We ran r2SCAN+rVV10 on a-Si18C82 (at.%, ρ = 2.303 g/cm³) (remark: a learned potential made the glass) and found that its constant-volume specific heat (harmonic approximation, 500 K) is 1.15 J g⁻¹ K⁻¹ and its constant-volume specific heat (harmonic approximation, 600 K) is 1.26 J g⁻¹ K⁻¹. We ran r2SCAN+rVV10 on a-(In2O3)0.573(Ga2O3)0.245(ZnO)0.182 (remark: a learned potential made the glass) and found that its constant-volume specific heat (harmonic approximation, 500 K) is 0.458 J g⁻¹ K⁻¹ and its constant-volume specific heat (harmonic approximation, 600 K) is 0.471 J g⁻¹ K⁻¹. When a-(Al2O3)0.405(HfO2)0.413(Y2O3)0.183 is calculated with r2SCAN+rVV10 (remark: a learned potential made the glass), the minimum thermal conductivity κ_min at 300 K from the Cahill model is 1.1 W m⁻¹ K⁻¹, the glass-limit thermal conductivity from Cahill's formula for T ≫ ΘD is 1.2 W m⁻¹ K⁻¹, the longitudinal sound velocity vl is 5.54 km s⁻¹ and the vT is 2.98 km s⁻¹. When a-Si0.68Ca0.32O1.264N0.277 is calculated with r2SCAN+rVV10 (remark: a learned potential made the glass), the average Born effective charge of Ca is 2.38 e, the average Born effective charge of N is -2.10 e, the average Born effective charge of O is -1.81 e and the average Born effective charge of Si is 3.10 e. We ran r2SCAN+rVV10 on a-Te33.33O66.67 (at.%) (remark: a learned potential made the glass) and found that its ρ is 5.56 g/cc. We ran r2SCAN+rVV10 on amorphous Bi58Nb35Ti7 oxide (remark: a learned potential made the glass) and found that its average Born effective charge of Bi is 4.35 e, its average Born effective charge of Nb is 5.85 e, its average Born effective charge of O is -2.60 e and its average Born effective charge of Ti is 4.90 e. We ran r2SCAN+rVV10 on a-(SiO2)0.639(TiO2)0.314(Nb2O5)0.047 (remark: a learned potential made the glass) and found that its mass density (ρ) is 2.720 g/cc, its modulus of elasticity is 61.003 GPa, its cation coordination number (mean) is 4.268, its bond length averaged over all bonds is 1.719 Å and its formation energy is -3.023 eV/atom. We ran HSE on the Cu_i defect in a-Si40N40O20 (at.%) (average over sites) (remark: this method failed its lab check in oxides; a learned potential made the glass) and found that its (+1/+2) thermodynamic transition level above the valence band edge is 0.27 eV, its (+1/+2) thermodynamic transition level below the conduction band edge is 4.41 eV, its (0/+1) thermodynamic transition level above the valence band edge is 3.16 eV, its (0/+1) thermodynamic transition level below the conduction band edge is 1.53 eV, its (-1/0) thermodynamic transition level above the valence band edge is 2.78 eV and its (-1/0) thermodynamic transition level below the conduction band edge is 1.90 eV. We ran r2SCAN+rVV10 on a-(HfO2)0.802(Al2O3)0.198 (remark: a learned potential made the glass) and found that its constant-volume specific heat (harmonic approximation, 100 K) is 0.125 J g⁻¹ K⁻¹, its constant-volume specific heat (harmonic approximation, 150 K) is 0.192 J g⁻¹ K⁻¹, its constant-volume specific heat (harmonic approximation, 200 K) is 0.248 J g⁻¹ K⁻¹, its constant-volume specific heat (harmonic approximation, 250 K) is 0.292 J g⁻¹ K⁻¹, its constant-volume specific heat (harmonic approximation, 300 K) is 0.325 J g⁻¹ K⁻¹ and its constant-volume specific heat (harmonic approximation, 400 K) is 0.368 J g⁻¹ K⁻¹. We ran r2SCAN+rVV10 on amorphous Ge38Sb19Se43 (remark: a learned potential made the glass; this method failed its lab check; its conductivities tend to be low) and found that its Allen–Feldman κ at 600 K is 0.175 W m⁻¹ K⁻¹. We ran r²SCAN on the Nb_Ge defect in a-Ge33.33O66.67 (at.%) (averaged over sites, EF = E_VBM, chemical potentials from bcc Nb and elemental Ge) (remark: the same calculation in HSE06 failed its lab check; a learned potential made the glass) and found that its E_form for charge state +1 is -5.50 eV, its E_form for charge state 0 is -1.90 eV and its E_form for charge state -1 is 1.62 eV. When a-(ZnO)0.784(In2O3)0.136(WO3)0.08 is calculated with r2SCAN+rVV10 (remark: a learned potential made the glass), the constant-volume specific heat (harmonic approximation, 500 K) is 0.486 J g⁻¹ K⁻¹ and the constant-volume specific heat (harmonic approximation, 600 K) is 0.500 J g⁻¹ K⁻¹. We ran r2SCAN+rVV10 on a-(SiO2)0.75(Al2O3)0.169(B2O3)0.081 (remark: a learned potential made the glass; this method failed its lab check; its conductivities tend to be low) and found that its Allen–Feldman κ at 100 K is 0.438 W m⁻¹ K⁻¹, its Allen–Feldman κ at 150 K is 0.613 W m⁻¹ K⁻¹, its Allen–Feldman κ at 200 K is 0.736 W m⁻¹ K⁻¹, its Allen–Feldman κ at 250 K is 0.825 W m⁻¹ K⁻¹, its Allen–Feldman κ at 400 K is 0.985 W m⁻¹ K⁻¹ and its Allen–Feldman κ at 500 K is 1.04 W m⁻¹ K⁻¹. When a-Ge24As10Sb8Te58 (at.%) is calculated with r2SCAN+rVV10 (remark: a learned potential made the glass), the mass density (ρ) is 5.47 g/cc. When a-Ge36As18Te46 (at.%) is calculated with r2SCAN+rVV10 (remark: a learned potential made the glass; this method failed its lab check; its conductivities tend to be low), the Allen–Feldman κ at 600 K is 0.153 W m⁻¹ K⁻¹. When amorphous Ta93Pb7 oxide is calculated with r2SCAN with HSE06's shift (remark: a learned potential made the glass), the computed band gap energy by the Tauc method is 4.616 eV and the optical constant n at 633 nm is 2.105.